compound  symmetry  case  functional  remark  calculated VBM–CBM gap [eV]  experimental value
InCuCo  I4mm  at 12 GPa  r2SCAN  -  0.00  -
Sc2LaSi4  Immm  -  vdW-DF-C09  -  0.00  -
Ni4Ti3Ge4  Immm  (001)-plane biaxial strain: +1%  PBEsol  -  0.00  -
SrAu2SnSe4  I222  -  HSE06  -  1.59  -
AuBiS  P1  on the lattice of CuBiS  r2SCAN  -  0.00  -
Sn3V2S6Se4  P3m1  uniaxial strain ∥ [11-20]: +3%  PBEsol+DMFT  -  0.00  -
Sb4S3  R-3m  (0001)-plane biaxial strain: -1.5%  LDA  -  0.00  -
CdTl2GeS4  I-42m  -  HSEsol  -  1.48  -
In2Pu  Cmmm  +2.25% (100) biaxial strain, out-of-plane dimension fixed  r2SCAN  not the ground state; doubtful: it relaxed to a cell whose proportions differ from the given one's by over 8%  0.00  -
V2AgScO7  C2  -2.4% [100] uniaxial strain, lateral dimensions fixed  HSE06  -  3.37  -
YLaSiN2O2  P3m1  -  HSE06  -  2.18  -
demicheleite-(Br) (bismuth thiobromide)  -  (010)-plane biaxial strain: +3.6%  HSE06@PBE  -  2.78  unstrained BiSBr (SbSI type, Pnma): band gap = 1.88 eV
CI2Se4  Pna21  at 6 GPa  vdW-DF3-opt1  -  1.04  -
C2H6Zn  P2_1/c  -  r2SCAN+D4  -  4.73  -
Al2In3BP6  P3m1  at 6 GPa  r2SCAN+D3(BJ)  doubtful: the gap is so narrow that the bands may be crossed or inverted  0.11  -
In2TeS4  C2/m  -  PBEsol+D3(BJ)  -  0.71  -
Pb4S2SeTe  R-3m  R-3m order with 40% unlike pairs  MS-PBEl  -  0.63  -
ZrIr2Co  P4/mmm  -3.6% biaxial strain in the (100) plane, other dimensions held  LDA  -  0.00  -
AuS2Cl  C222_1  using the AuS2Br cell parameters  LDA  doubtful: it relaxed to a cell whose proportions differ from the given one's by over 8%  0.74  -
La2Mg  I4/mmm  at 6 GPa  HSE06  -  0.00  -
Ga5C3N  P6_3mc  using the Al5C3N cell parameters  r2SCANh  -  1.46  -
V2ZnO4  I4_1/amd  at 2 GPa  PBEsol+DMFT  -  0.00  -
C8H16N2O8S2  P-1  -1% uniaxial strain along [001]  HISS  -  5.45  -
In6Rh4Sc3Zr3  Amm2  -  PBEsol  -  0.00  -
Zr2PtSe3Te2S  Cm  -  rev-vdW-DF2  -  0.00  -
AlSc3  Pm-3m  -  LDA  -  0.00  -
PtCo8Nb3  P3m1  -  PBEsol+DMFT  -  0.00  -
ordered InCuHfSe2.5S0.5  Pm  uniaxial strain ∥ [100]: +3%  r2SCAN  -  0.62  -
AlNiLa  C2/m  shear strain of +3.38% between the [010] and [100] directions  HSE06  -  0.00  unstrained AlNiLa (phase not stated): band gap = 0 eV (a metal, no gap)
Cd2Ag3F7  I4/mmm  at 16 GPa  PBEsol  -  0.64  -
Co8BC3  C2/m  ↑↓↑↓ spin stacking of (001) planes  PBEsol  -  0.00  -
AlPb4Ca5  P4/mmm  at 2 GPa  HSE06  -  0.00  -